First-principles data

Sr2TiH6 (P-3m1, trigonal) / DFT (PBE) / formation energy: -0.39 eV per atom